formula & symmetry & system & functional & remark & result \\
\hline
VW & Fd$\bar{3}$m, no. 227 & (001) face, thickness t = 12.2 Å & MACE-MPA-0 (machine-learned potential) & - & surface formation energy 3.65 J m⁻² \\
K$_{2}$SBrCl$_{5}$ & I4mm, no. 107 & - & DFT-HSE06 & - & V/N 27.5 Å^3/atom \\
Hf$_{4}$PdCu & P4/mmm, no. 123 & neutral palladium on the copper site, 54-atom simulation cell, with respect to the elemental phases & DFT-HSE06 & doubtful: it includes the strain energy of another functional's geometry & E$_{form}$ -1.29 eV \\
Ba$_{2}$Ag & P$\bar{3}$m1, no. 164 & (10$\bar{1}$0) face, thickness t = 12.3 Å & DFT-r2SCAN & doubtful & density of states within about 0.2 eV of the Fermi energy 0.973 states/eV per atom \\
Ga2Al3As3Sb2 & Imm2 & (100) surface, 6.2 Å film & DFT-HSE06 & - & calculated electronic band gap 0.42 eV \\
Pt$_{2}$AuAg$_{3}$ & P$\bar{3}$m1, no. 164 & lead on the silver site, 1/18 substitution & AM05 & - & density of states within about 0.4 eV of the Fermi energy 0.418 states/eV per atom \\
YMoN$_{3}$ & Pmc2$_{1}$, no. 26 & - & SevenNet-l3i5 (machine-learned potential) & - & bulk modulus B$_{0}$ 104 GPa \\
BaSrAg$_{8}$Zn$_{2}$ & P$\bar{6}$m2, no. 187 & - & optPBE-vdW & - & density of states within about 0.4 eV of the Fermi energy 0.404 states/eV per atom; energy relative to the composition-weighted average of SrAg$_{4}$Zn and BaAg$_{4}$Zn in their P$\bar{6}$m2 forms 0.345 meV atom⁻¹ \\
SiGeC2 & Cm & - & BEEF-vdW & - & calculated electronic band gap 2.34 eV \\
Ti$_{5}$V$_{3}$Cr$_{16}$ & P$\bar{4}$3m, no. 215 & - & DFT-PBEsol & - & V/N 12.6 Å^3/atom \\
InAl$_{5}$Sb$_{6}$ & Pm, no. 6 & - & PET-MAD-S 1.6 (machine-learned potential) & - & formation energy -0.25 eV/atom \\
Ag$_{4}$AlGa & Pm, no. 6 & - & DFT-r2SCAN & - & V/N 16.7 Å^3/atom \\
AlO & I4/mmm, no. 139 & - & BLYP & - & V/N 13.7 Å^3/atom \\
SrPtNiGa$_{2}$ & P4/nmm, no. 129 & neutral gallium monovacancy (4-fold site), 30-atom simulation cell, with respect to the elemental phases & DFT-r2SCAN & - & E$_{form}$ 1.64 eV \\
Tl$_{5}$Cl$_{3}$Br$_{2}$ & C2/m, no. 12 & - & DFT-HSE06 & - & formation energy -1.02 eV/atom \\
Cd3Zn2S5 & Imm2 & neutral Cd interstitial, 30-atom cell, from the pure elements & DFT-r2SCAN & - & E$_{form}$ 3.42 eV \\